| Compound | Case | Functional | Remark | ²H C_Q [MHz] | EFG asymmetry parameter η |
|---|---|---|---|---|---|
| amorphous-phase InGaZnO$_4$ | H atom (neighbours Ga at 1.70 Å (which has 5 O), Zn at 1.79 Å (3 O); nearest O at 2.60 and 2.60 Å) at interstitial H (charge -1; as H on metal; nearest metals Ga at 1.7 Å, Zn at 1.8 Å, Ga at 2.9 Å, Zn at 2.9 Å and Ga at 3.2 Å) | LAK on r2SCAN geometries | such values missed their lab check, which had only other elements; a learned potential made the glass; usually not the lowest form at this charge | 0.063 | 0.22 |